Computed values

Calculations on a surface Ir atom (bonded to 9 Ir, and to C of the adsorbate; 1.3 Å below the adsorbate-free surface's top heavy atom; one of 3 alike) beside reacted hexafluorobutadiene (split into F (on Ir) and C4F5 (on Ir and O)) on Ir(111) slab with a p(2×2) array of O adatoms in threefold fcc positions (¼ monolayer) (coverage 0.98 per nm²) with r2SCAN ΔSCF on r2SCAN+rVV10 geometries (remark: its lab check passed, but had no case like this; other products may be lower) yield a core-level Ir 4f7/2 binding energy (from the Fermi level, calibrated to one measured line) of 60.72 eV, a core-level Ir 4f7/2 binding-energy shift (relative to the substrate's own line) of -0.09 eV, an initial-state part of the Ir 4f7/2 shift (relative to the substrate's own line) of -0.28 eV and a final-state (screening) part of the Ir 4f7/2 shift (relative to the substrate's own line) of 0.19 eV. Calculations on dissociative electron attachment to gas-phase WOS yielding O⁻ and WS with PBE0-D3(BJ)//ωB97X-D3(BJ) (remark: not checked against measurements; a ground state's spin is unsure) yield a thermochemical threshold energy at 0 K of 5.66 eV.